First-principles data

1. ordered W0.5Mo0.5N (space group P-3m1, No. 164), applied [1-100]–[0001] shear of +0.75%: revTPSS average DOS within approximately ±0.2 eV of the Fermi level 0.430 states/eV per atom, ⟨v_F⟩ 7.457 10⁵ m/s
2. zinc-blende InSb (space group F-43m), -0.5% uniaxial strain along [111]: r2SCAN lattice constant a 6.550 Å, theoretical density 5.591 g/cm^3, avg. NN distance r_NN 2.833 Å, min. In–1NN distance 2.833 Å, longest In bond length in the first coordination shell 2.838 Å, mean strain normal to the load axis 0.133 % [expt.: unstrained InSb (F-43m): a = 6.45 Å; unstrained InSb (zincblende, F-43m): density 5780 kg/m³ (298 K)]